Task: estimate the B3LYP-D4/C-PCM with no outer waters result for [Ce(H3SiO4)(OH)(H2O)6]2+ in water (square antiprismatic, singlet, ligand bound by 1 O, protonated at O ×3; ligand, in any protonation state: silicate).
Answer: Ce-O(ligand) coordination bond length 2.151 Å, length of the Ce–O(H) bond 2.082 Å, d_min(Ce–OH2) 2.522 Å and Ce–H2O bond length (max) 2.584 Å